When the etch step (*O)3Si(OH) + HF(g) + HF(g) → (*O)3SiF + HF(g) + H2O(g) (HF replacing OH, with a second HF as the proton's relay) on amorphous SiO2 with 1.4 free OH per nm² (at the Si that starts bonded to O at 1.62, O at 1.63, O at 1.65 and O at 1.66 Å, whose 1.62 Å bond breaks, 1.45 nm² cell) is calculated with RPBE//r2SCAN+rVV10 (remark: not checked against measurements; one patch of a glass that a learned potential made; one site of one small amorphous model; the surface is metastable, as it has a lower form), the co-adsorption energy of both molecules before reaction (negative if bound) is -0.66 eV, the reaction energy (from the separated reactants to the separated products) is -0.43 eV, the reaction energy (from the separated reactants to the adsorbed products, before desorption) is -0.49 eV and the desorption energy of both gaseous products is 0.06 eV.